Calculated properties

clean (110) surface of tungsten, reaction Hf(MeCp)2Me(OMe) → C14H19HfO* + H* (by C-H scission; Hf(MeCp)2Me(OMe) = methoxo(methyl)bis(methylcyclopentadienyl)hafnium) at a full inhibitor layer of butanal (bound by butanal → C4H7O* + ½ H2; 4.0 per nm²), in-plane cell area 1.48 nm² by r²SCAN+rVV10 → Bader atomic charge of the W atom taking part in the reaction, at the transition state 0.16 e, Bader atomic charge of the C atom taking part in the reaction, at the transition state 0.76 e, Bader atomic charge of the H atom taking part in the reaction, at the transition state -0.33 e